Simulation summary

Formula  Symmetry  Case  Functional  Remark  Result
excess oxygen atom in a-Ti38B25N37  -  one cell, most stable site, distances to neighboring Ti atoms 1.98, 2.00, 2.04 and 2.15 Å, without ZPE correction  RPBE on rescaled r2SCAN geometries  not checked against measurements; a site's energy may be too low, if the glass itself settled; a most stable site has a host atom moved to another place, and a lower one may have been missed; a learned potential made the glass  solution energy at the most stable site (per atom, from triplet O2 gas) -3.78 eV
IrAl  Pm-3m  interstitial Br (Br_i) diffusion, at the top of the highest barrier on the 3D diffusion pathway, 4 Al and 2 Ir neighboring Br  r2SCAN meta-GGA  the real crystal is probably full of vacancies, unlike this ideal one  shortest Br-Al distance 2.16 Å; shortest Br-Ir distance 2.22 Å; distance of Br from the nearest ideal Al site 1.58 Å; length of Br's hop 1.37 Å
gas-phase dissociative ionization e⁻ + Zr(NCO)(NMe2)3 → Zr(NCO)(NMe2)2 + NMe2⁺ (rearranged) + 2 e⁻  -  -  PBE0-D3(BJ)//ωB97X-D3(BJ)  not checked against measurements  thermochemical threshold energy at 0 K 9.59 eV
amorphous SiO2 with a surface OH density of 4.1 nm⁻²  -  band of the Si-O stretch of OH bonded to Hf and Si (one mode per cell) at the reacting site after the step O-H* + O-Hf(OMe)3* → (O)2Hf(OMe)2* + MeOH (earlier: Hf(OMe)4 monomer binds at O-H and loses OMe as MeOH), 1.5 nm² per periodic cell  DFT (PBEsol)  not checked against measurements; one small patch, and a learned potential made the glass; the product may have lower forms  infrared intensity (per cell, field normal to the surface) 33 km/mol
hydrogen-terminated Ge(001)-2×1 surface  -  reaction Si3H8(g) + H* → SiH3* + Si2H6(g) (exchange with a surface group; the two bonds swap partners) at a surface Sn atom next to Ge, in-plane supercell area 2.56 nm²  rev-vdW-DF2//r2SCAN+rVV10  not checked against measurements  activation barrier (from the adsorbed state) 1.60 eV; transition-state energy (relative to the separated reactants) 1.20 eV; reverse barrier (from the adsorbed products) 1.90 eV; overall barrier (largest rise from any state to a later one, desorption included) 1.60 eV
O diffusion along the coincidence interface of Rh(111) with N-terminated WC-type TaN(0001)  -  matched at 16:13 surface cells, rotated by 13.9°, TaN strained by 1.5% and 1.5%  r2SCAN meta-GGA  this method missed its lab check; an idealized interface  segregation energy from its most stable site in bulk Rh (negative if bound) -1.37 eV
diplatinum silicide  I4/mmm  unsupported (001) film with a thickness of 1.29 nm, made, 9 atomic layers, Si-terminated on both sides, T = 300 K, transport along [010]  RPBE on rescaled r2SCAN geometries  not checked against measurements  ballistic conductance per width (Fermi level shifted by -0.2 eV) 8.35 G₀/nm; ballistic conductance per width (Fermi level shifted by -0.1 eV) 7.72 G₀/nm; ballistic conductance per width (Fermi level shifted by +0.1 eV) 6.10 G₀/nm; ballistic conductance per width (Fermi level shifted by +0.2 eV) 6.52 G₀/nm
a shorted capacitor of polar (Pca21) HfO2 (111) between Ru(0001) electrodes  -  6 cation planes thick, hcp Ru strained to fit the film, abrupt single-domain model, polarization counted from cubic fluorite, with 1/2 H added for each outermost cation at its top interface, polarized toward the top interface, planes counted from the interface that the polarization points away from  r2SCAN+rVV10  not checked against measurements  density of states at the Fermi level in cation plane 1 0.10 per eV per cation; density of states at the Fermi level in cation plane 2 0.0052 per eV per cation; density of states at the Fermi level in cation plane 3 0.00026 per eV per cation; density of states at the Fermi level in cation plane 4 0.00019 per eV per cation; density of states at the Fermi level in cation plane 5 0.0045 per eV per cation; density of states at the Fermi level in cation plane 6 0.081 per eV per cation
a free-standing (001) film of 6 cation layers cut from monoclinic (P21/c) HfO2  -  2×1 cell, bare, doped with 1 N for O and 1 F for O per 53 Å² cell, dopants in the second cation layer  r2SCAN+rVV10  not checked against measurements  solution energy (taking up HF and NH3 and giving off H2O) 1.951 eV per N; change on doping in the vacuum-level step (face near the dopants minus far face) -0.43 eV
bulk ZnTe (F-43m) in which 1.56% of the zinc sites are occupied by aluminum (impurity density 2.8×10²⁰ cm⁻³)  -  periodic dopant array, charge state q = 0, cell fixed to the undoped r2SCAN+rVV10 lattice, no SOC  r2SCAN meta-GGA  the same calculation in HSE06 missed its lab check  calculated change in the band gap (undoped host with as many electrons in jellium) -0.004 eV
SiHCl3 on a NiSi(010) surface terminated by both Ni and Si atoms (indexed with b < a < c)  -  -  rev-vdW-DF2  some starts fell apart, so it may be short-lived  shortest bond from adsorbate Cl to surface Ni 2.29 Å; shortest bond from adsorbate Si to surface Si 2.37 Å; shortest bond from adsorbate H to surface Si 1.64 Å; longest Cl-Si bond length within the adsorbate 2.29 Å; Si-H bond length within the adsorbate 1.74 Å
IGZO  R3m  Sb at the Ga position (SbGa), ordered model, q = +2, n_def = 1×10²⁰ cm⁻³, without phonon-carrier scattering  HSE06 (partly with r2SCAN force constants) + T-matrix and Boltzmann transport  the same calculation in r2SCAN missed its lab check on dopants that give free carriers; the real, disordered material conducts heat much less well  mean phonon-defect scattering rate from the mass change alone (1.5 THz) 0.33 ns⁻¹